Computed values

Hf₂C (space group Pnma) by r²SCAN → calculated bandgap 0.0 eV
beta-HgS (space group F-43m) by PET-OMat-S+D3(BJ) (machine-learned potential) → formation energy from the elements -0.2 eV atom⁻¹ [observed: formation enthalpy = -53.6 kJ/mol (metacinnabar, 298.15 K)]